First-principles data

Compound & Space group & System & Theory & Result \\
\hline
KNiIrCl6 & P312 & neutral K interstitial, 27-atom cell, from the pure elements & SevenNet-0 (machine-learned potential) & formation enthalpy -2.3 eV \\
Mn3FeC4 & Pmm2 & - & r2SCAN+rVV10 & calculated electronic band gap 0.0 eV \\
ZrCuGaSe3 & Cmcm & (010) surface, slab thickness = 13.4 Å & r2SCAN & calculated electronic band gap 0.6 eV \\
scheelite-type LuVO4 & - & - & PBEsol & effective mass of electrons 2.04 m_e \\
Li2Pb2S3 & C2/m & - & PBEsol & K0 29 GPa \\
CdZn3S4 & Pmn21 & (100) surface, 9.6 Å film & r2SCAN & surface energy 0.5 J/m² \\
BaMnS2O8 & R-3 & neutral V(O) (3-fold site), supercell size: 36 atoms & r2SCAN & total spin magnetic moment of the cell 15 μ_B; largest local magnetic moment (spin contribution) 4.419 μ_B \\
TiTa8 & I4/mmm & (100) surface, slab thickness = 14.7 Å & r2SCAN & surface energy 2.7 J/m² \\